PET-OMat-S (machine-learned potential) predicts that cristobalite-like BPO4 (-2% biaxial strain in the (001) plane) has an E_strain of 2.532 meV per atom and a ⟨σ_∥⟩ (tension positive) of -1.855 GPa.

PBE gives Sn2Si5Ge7 (Imm2, #44) (Imm2 order with 43% unlike pairs) (remark: doubtful: it includes the strain energy of another functional's geometry) a formation energy from the elements of 0.1 eV atom⁻¹.